r²SCAN+rVV10 predicts that MoW3Se6S2 (space group P3m1) (calculated at 300 K) has a phonon frequency below which 50% of the heat is carried for a grain size of 100 nm of 91 1/cm and a phonon frequency below which 90% of the heat is carried for a grain size of 100 nm of 136 1/cm.